CuPdAs6 [No. 12] by r²SCAN => average Bader volume per Pd atom 18.1 Å3, average Bader volume per Cu atom 13.0 Å3, average Bader volume per As atom 21.3 Å3
Cs5PS4Cl2 [Amm2] by r2SCAN+rVV10 => average Bader volume per Cs atom 38.8 Å3, average Bader volume per P atom 10.6 Å3, average Bader volume per S atom 36.5 Å3, average Bader volume per Cl atom 37.0 Å3
Zn9Ni2Hf3 [No. 71] by r²SCAN => average Bader volume per Hf atom 15.0 Å3, average Bader volume per Ni atom 13.9 Å3, average Bader volume per Zn atom 15.1 Å3
In15GaSn4 [P4/mmm] by r²SCAN => average Bader volume per In atom 25.6 Å3, average Bader volume per Ga atom 22.7 Å3, average Bader volume per Sn atom 28.7 Å3